Calculated properties

amorphous gallium zinc oxide with an atomic Ga:Zn ratio of 2:1, O atom (bonded to 1 Ga and 3 Zn; 3.19 Å from the defect) at an O vacancy with one H 3.0 Å away (charge -1; as H on metal; the missing O was bonded to 2 Ga and 2 Zn; the metals nearest to the vacant site are Ga at 1.1 Å, Ga at 1.7 Å, Zn at 2.5 Å, Ga at 3.2 Å and Zn at 3.4 Å) by LAK on r2SCAN geometries (remark: such values missed their lab check; a learned potential made the glass; metals trap two of the electrons; includes a lasting rearrangement of the glass) -> ¹⁷O NMR quadrupolar coupling parameter C_Q 3.61 MHz
2H-AlN, nearest-neighbor Be_Al–Ga_Al pair, charge -1, atom: Be with 4 N at 1.82 to 1.84 Å, part of the defect by PBEsol ΔSCF on r2SCAN geometries (remark: such values missed their lab check, which had only other elements) -> Be 1s core-level binding energy shift relative to substitutional Be on the Al site in charge state -1 -0.03 eV
SH + H on Ge(100)-(2×1), one each per dimer, SH same-side along the row, recoil ejection of H from the surface, kick along the outward normal to the H atom, which has 1 H-S bond to the surface and is outermost, 1.28 nm² cell at 0 K by r2SCAN molecular dynamics (remark: not checked against measurements) -> estimated residual outward kinetic energy of H after escape, for a recoil energy of 4.562 eV 0.18 eV, estimated residual outward kinetic energy of H after escape, for a recoil energy of 5.473 eV 1.25 eV
N-substituted t-phase HfO2 (space group P42/nmc), 3.12% of anion sites N, 1.56% of O sites vacant for charge compensation, clamped to the polar phase's (111) plane at -2% biaxial strain, in its own lowest orientation, Hf32O61N2 cell by DFT (PBEsol) (remark: the same calculation in r2SCAN+rVV10 missed its lab check; the tetragonal cell is distorted, and is tetragonal only on average) -> energy relative to the polar orthorhombic Pca2_1 film 24.6 meV per formula unit
face-centered cubic Ag, nearest-neighbor Sn_Ag–V_Ag pair, in the lowest form on its migration path by DFT (r2SCAN) (remark: a rival form or path lies close; the same calculation in PBEsol missed its lab check) -> Ω_rel 0.2 Å³
reactant complex of the gas-phase abstraction Ir(EtCp)(CO)2 + O → Ir(cyclo[C(CH2CH2)CHCHCHCH])(CO)2 + OH, triplet by PW6B95-D3(BJ)//ωB97X-D3(BJ) (remark: not checked against measurements) -> relative enthalpy at 298 K (vs. separated reactants) -58.2 kJ mol⁻¹
gaseous SeF2, name: selenium difluoride by binary-encounter-Bethe (BEB) theory on Hartree-Fock orbitals with an ωB97M-V threshold (remark: this method missed its lab check) -> total electron-impact ionization cross section at the peak 5.26 Å²
alpha-Al2O3 (space group R-3c), La on Al's site next to interstitial O, charge +1, spin 1/2, about C1 symmetry, nucleus: O with 1 O at 1.32 Å, 2 Al at 1.89 to 2.09 Å and 1 La at 2.61 Å, 1.32 Å from the atom with the most spin by r2SCAN on HSE06 geometries (remark: in a test radical the isotropic part was over 25% off the all-electron value) -> ¹⁷O isotropic hyperfine coupling constant -36.7 MHz, electron–nuclear dipolar coupling constant T for ¹⁷O (A∥ = A_iso + 2T) -52.6 MHz
single Al adatom at a B-type step on Al(111) with 50% W in the edge row, at every other site by transition-state theory on r2SCAN+rVV10 (remark: this method missed its lab check on barriers; the added element's arrangement is assumed) -> downhill hop rate across the step edge, per path, 25 °C 6.4e+10 s⁻¹, downhill hop rate across the step edge, per path, 100 °C 1.4e+11 s⁻¹
diamond(111) fully capped with H (one H per top C, 1.0 ML), etch step (*C)3CH + H2O(g) → (*C)2CH(OH) + *CH (H2O breaking the C-C back bond), 0.88 nm² cell by r2SCAN+rVV10 -> C-O distance at the transition state (a bond that the reaction forms) 1.95 Å, C-H distance at the transition state (a bond that the reaction forms) 1.08 Å, oxygen–hydrogen separation in the transition state for the bond that breaks 2.03 angstrom, TS bond distance of the C–C bond cleaved in the reaction 2.37 angstrom, lower-bound value of the transition structure's imaginary frequency 493 1/cm
Ag atom inserted into amorphous Ni55W45, relaxed from the largest voids, mean over sites by PBEsol on r2SCAN geometries (remark: not checked against measurements; a learned potential made the glass; other atoms move most in some hops) -> solution energy at the saddle point of the lowest-barrier hop, relative to bulk Ag 3.18 eV
clean MgO(100) surface, ordered monolayer of the thiol C8H18S (R-SH → RS* + H*, R = octyl, H* on a surface anion), 4.55 molecules per nm², 2 per cell by rev-vdW-DF2 (remark: not checked against measurements; protons moved, so the layer isn't quite the equation's product) -> ΔE_rxn per molecule (vs uncoated surface + gas, negative if favourable) -1.17 eV, ΔE_rxn per unit area (vs uncoated surface + gas, negative if exothermic) -5.3 eV/nm²
Si3H8* dissociation to SiH3SiH2SiH2* + H* on the (111) face of Si-terminated CoSi2 carrying 6.3 CH2CHCH2 per nm², 1.12 nm² cell by rev-vdW-DF2 (remark: this method missed its lab check on clean surfaces' barriers; the surface itself rearranges; the layer rearranges into a higher form than its reference, and a lower one may exist; an adsorbed state may be short-lived; the barrier may be too high, as the path starts above the reactants' lowest state; the search may have missed a lower arrangement of the layer; a lower path may have been missed; only an estimate, as no saddle converged) -> activation energy of the reverse reaction from the separately adsorbed products 0.49 eV
CuBr (110), reaction Cu(py)* + pyridine(g) → Cu(py)2* (py = pyridine) at a top Cu atom (originally bonded to 3 Br), 1.78 nm² cell by HSE06-D3(BJ)//r2SCAN+rVV10 (remark: not checked against measurements; the whole slab distorted, so it may not be the real surface) -> reaction energy of ligand uptake -0.27 eV
hydroxylated α-cristobalite SiO2(101) (single silanols, 4.9 OH/nm²), C atom (in C2H6Ga; bonded to 2 H, C and Ga) of the adsorbed product of the step O-GaEt2* → O-GaHEt* + CH2=CH2 (earlier: GaEt3 binds at O-H and loses Et as C2H6), coverage 0.61 per nm² by r2SCAN ΔSCF on r2SCAN+rVV10 geometries (remark: not checked against measurements; the product may have lower forms) -> core-level C 1s binding-energy shift relative to C bonded to 2 H, C and Ga in gaseous GaEt3 0.05 eV, C 1s core-level binding energy shift, initial-state term, relative to C bonded to 2 H, C and Ga in triethylgallium vapor 0.54 eV, final-state (screening) part of the C 1s shift (relative to C bonded to 2 H, C and Ga in gaseous GaEt3) -0.49 eV
V_Ga near the HfO2/(110)-oriented GaAs interface, 3.3 Å into the GaAs from interface 2, the lower (110) face of GaAs against HfO2, at a site bonded to 4 As by TASK (remark: one site in one model; a metastable level in HSE06; a broken-symmetry spin state; the same calculation in HSE06 missed its lab check) -> -1/-2 trap level above the GaAs valence band edge 0.26 eV